the oxygen dangling bond (two aluminum neighbors) with added hydrogen close to the interface of amorphous Al2O3 on single-layer MoS2 (distance from interface 1 into the amorphous Al2O3: 1.3 Å) was studied in HSE06+D3(BJ) (remark: one site in one model; the defect moves or rebonds away from this site; a lower structure may be missing; not checked against measurements), where its ΔE of passivation with a H2 molecular reference at E_F = E_midgap(1L MoS2), negative = exothermic equals -2.15 eV.
Within r2SCAN, a V_Si(H)_4 complex in the near-interface region of Si4O5N2 on Si(001) (Si side of interface 1, d = 1.0 Å) (remark: one site in one model; not checked against measurements) is found to have a passivation energy E_pass vs. molecular H2 (E_F = E_v + E_g/2 of Si, exothermic if negative) of -2.46 eV.
Within HISS, the H-decorated V_O near the interface of Al-doped HfO2/SiO2 on Si(001) (0.5 Å into the amorphous SiO2 from interface 2, the first interface of SiO2 with HfO2) (remark: one site in one model; includes a wider rearrangement of the stack; not checked against measurements) is found to have a passivation energy E_pass vs. molecular H2 (E_F = E_v + E_g/2 of Si, exothermic if negative) of -0.05 eV.